DFT results

* Ca4Ni11FeO16 [P1]: r²SCAN+U crystal density 5.69 g cm⁻³, energy above the convex hull of competing phases 53 meV/atom
* KCuCr2O4 [P-3m1]: r²SCAN+U crystal density 4.88 g cm⁻³, energy above the convex hull of competing phases 19 meV/atom
* Pd3CuAs8 [No. 148]: r²SCAN+rVV10 crystal density 7.59 g cm⁻³, energy above the convex hull of competing phases 32 meV/atom, cohesion energy 3.73 eV per atom, electronic density of states at the Fermi level N(E_F) 0.30 per eV per atom
* Mg3V5O8 [No. 166]: r²SCAN+U crystal density 4.82 g cm⁻³
* AuZn3 [Pm-3n]: r²SCAN crystal density 10.79 g cm⁻³, energy above the convex hull of competing phases -23 meV/atom, cohesion energy 2.14 eV per atom, electronic density of states at the Fermi level N(E_F) 0.25 per eV per atom
* Ni2Cu2Zn3Sn [No. 115]: HSE06 crystal density 8.71 g cm⁻³, energy above the convex hull of competing phases 48 meV/atom
* BaZr2Ir3Al3 [No. 129]: r²SCAN crystal density 8.91 g cm⁻³, cohesion energy 5.77 eV per atom, electronic density of states at the Fermi level N(E_F) 0.726 per eV per atom
* Ta4V12Ge3C12As3 [Pmm2]: r²SCAN crystal density 8.02 g cm⁻³, cohesion energy 6.38 eV per atom, electronic density of states at the Fermi level N(E_F) 0.39 per eV per atom
* GaHf2AsS2 [No. 115]: r²SCAN crystal density 9.04 g cm⁻³, energy above the convex hull of competing phases 37 meV/atom, cohesion energy 5.34 eV per atom, electronic density of states at the Fermi level N(E_F) 0.12 per eV per atom
* β-TiBr3: r²SCAN+rVV10 crystal density 4.23 g cm⁻³, cohesion energy 3.78 eV per atom; vs expt.: TiBr3 (phase not stated): cohesive energy = 3.41 eV per atom (heats of formation); TiBr3 (rhombohedral, R-3): density = 4.24 g/cm³ (X-ray diffraction)
* Ni6PtO8 [No. 225]: r²SCAN+U crystal density 7.51 g cm⁻³
* B15PN16 [C2/m]: HSE06+D3 crystal density 2.29 g cm⁻³, energy above the convex hull of competing phases 69 meV/atom
* CsAcTa2O7 [P4/mmm]: r²SCAN crystal density 7.84 g cm⁻³, energy above the convex hull of competing phases -4 meV/atom, cohesion energy 6.84 eV per atom
* YMg2Ni [No. 63]: r²SCAN crystal density 3.76 g cm⁻³, energy above the convex hull of competing phases -3 meV/atom, cohesion energy 3.27 eV per atom, electronic density of states at the Fermi level N(E_F) 0.50 per eV per atom
* LiZr3Pd2N [No. 123]: r²SCAN crystal density 7.53 g cm⁻³, energy above the convex hull of competing phases 41 meV/atom, cohesion energy 5.44 eV per atom, electronic density of states at the Fermi level N(E_F) 0.41 per eV per atom
* HfTa3PbB4 [Cmcm]: r²SCAN crystal density 13.16 g cm⁻³, energy above the convex hull of competing phases 53 meV/atom, cohesion energy 7.16 eV per atom, electronic density of states at the Fermi level N(E_F) 0.23 per eV per atom
* Ag16Hg7PdGe8S32 [P1]: r²SCANh crystal density 5.49 g cm⁻³
* Na3Sc7Zr3S15 [No. 8]: r²SCAN crystal density 3.27 g cm⁻³, energy above the convex hull of competing phases 66 meV/atom, cohesion energy 5.30 eV per atom, electronic density of states at the Fermi level N(E_F) 0.24 per eV per atom
* ZnBe2N2 [P-3m1]: r²SCAN crystal density 4.83 g cm⁻³, energy above the convex hull of competing phases 89 meV/atom, cohesion energy 4.46 eV per atom
* Mg26O25 [No. 123]: r²SCAN crystal density 3.53 g cm⁻³, energy above the convex hull of competing phases 22 meV/atom, cohesion energy 5.16 eV per atom, electronic density of states at the Fermi level N(E_F) 0.01 per eV per atom
* SrTm2Se4 [Pnma]: r²SCAN+rVV10 crystal density 6.62 g cm⁻³, energy above the convex hull of competing phases -36 meV/atom
* Mg4HfRh6As6 [Im-3m]: r²SCAN crystal density 8.04 g cm⁻³, cohesion energy 4.38 eV per atom, electronic density of states at the Fermi level N(E_F) 0.274 per eV per atom
* Cu2TaNiTe4 [No. 42]: r²SCAN+rVV10 crystal density 7.18 g cm⁻³, energy above the convex hull of competing phases 144 meV/atom, cohesion energy 4.11 eV per atom, electronic density of states at the Fermi level N(E_F) 0.16 per eV per atom
* PbHf2GeO8 [No. 121]: r²SCAN crystal density 9.39 g cm⁻³, energy above the convex hull of competing phases 51 meV/atom, cohesion energy 6.07 eV per atom
* Ag2In8As7Te3 [No. 1]: r²SCAN crystal density 5.70 g cm⁻³, energy above the convex hull of competing phases 45 meV/atom, cohesion energy 2.91 eV per atom, electronic density of states at the Fermi level N(E_F) 0.01 per eV per atom
* Ti5Os4 [No. 164]: r²SCAN crystal density 12.45 g cm⁻³, energy above the convex hull of competing phases 16 meV/atom, cohesion energy 6.92 eV per atom, electronic density of states at the Fermi level N(E_F) 0.33 per eV per atom
* RhPt2SnBi2 [P-3m1]: r²SCAN+rVV10 crystal density 13.43 g cm⁻³, energy above the convex hull of competing phases 33 meV/atom, cohesion energy 4.77 eV per atom, electronic density of states at the Fermi level N(E_F) 0.47 per eV per atom
* Ir8O [No. 164]: r²SCAN crystal density 19.57 g cm⁻³, energy above the convex hull of competing phases 373 meV/atom, cohesion energy 6.43 eV per atom, electronic density of states at the Fermi level N(E_F) 0.96 per eV per atom
* BaSc2Te4 [No. 62]: r²SCAN+rVV10 crystal density 5.49 g cm⁻³, energy above the convex hull of competing phases -32 meV/atom, cohesion energy 4.62 eV per atom
* NbVO5 [No. 11]: r²SCAN+rVV10 crystal density 4.46 g cm⁻³, energy above the convex hull of competing phases 98 meV/atom, cohesion energy 6.35 eV per atom
* Ni5Rh2O8 [No. 2]: r²SCAN+U crystal density 6.98 g cm⁻³, energy above the convex hull of competing phases 93 meV/atom
* Al2SeS [No. 160]: r²SCAN crystal density 2.81 g cm⁻³, energy above the convex hull of competing phases 24 meV/atom, cohesion energy 4.08 eV per atom